DFT results

monoclinic Ti2GeSi3 [P2/c]
functional: DFT (PBEsol)
D(E) averaged from about 0.4 eV below to about 0.4 eV above EF: 0.361 states/eV per atom

orthorhombic Ta3Mg2Ba3Sb10 [Amm2]
functional: DFT (LDA)
D(E) averaged from about 0.4 eV below to about 0.4 eV above EF: 0.671 states/eV per atom

cubic NbHf3O8 [Pm-3m], at 4.5 gigapascals
functional: WC
remark: doubtful: the average over energy may be far from the value at the Fermi level itself, and can even change the other way
D(E) averaged from about 0.4 eV below to about 0.4 eV above EF: 0.324 states/eV per atom

trigonal SnCuNi2 [P3m1], under biaxial strain of -1.5% in the (0001) plane
functional: DFT (r2SCAN)
D(E) averaged from about 0.4 eV below to about 0.4 eV above EF: 0.524 states/eV per atom
E(ε) − E(0): 6.160 meV per atom
average in-plane normal stress (+ tensile, − compressive): -5.211 GPa